First-principles data

* ZnHgS2 (space group P21/m): B3LYP calculated direct band gap 2.061 eV
* CoAu2CuSn4 (space group P3m1, #156): PET-OMat-S (machine-learned potential) mean atomic volume 20.7 Å³/atom
* VTaMoMn (space group P42/mmc): PBEsol volumetric mass density 11.28 g/cm^3, mean distance to the closest neighbouring atom 2.636 Å, lattice constant a 4.296 Å, cell length c 6.109 Å, ⟨d⟩ from the Ta site to its 8 NNs 2.636 Å
* Mg2Mn2S3Te (space group Cm, #8), ferromagnetic alignment: LDA mean atomic volume 23.6 Å³/atom